Calculated properties

tin on the gallium site with added hydrogen near the interface of a-SiO<sub>2</sub> on a-InGaZnO<sub>4</sub>, 0.2 Å deep in a-InGaZnO<sub>4</sub>, measured from interface 1; r2SCAN meta-GGA (remark: one site in one model; shallow levels aren't counted); thermodynamically stable charge state for all Fermi levels in the gap of amorphous InGaZnO<sub>4</sub>: 2 e
O vacancy in the vicinity of the a-InGaZnO<sub>4</sub>/a-Al<sub>2</sub>O<sub>3</sub> interface, 4.2 Å from interface 2 in a-Al<sub>2</sub>O<sub>3</sub>, coordinated by 3 Al; r2SCAN meta-GGA (remark: one site in one model; shallow levels aren't counted; a lower structure may be missing); thermodynamically stable charge state for all Fermi levels in the gap of amorphous InGaZnO<sub>4</sub>: 2 e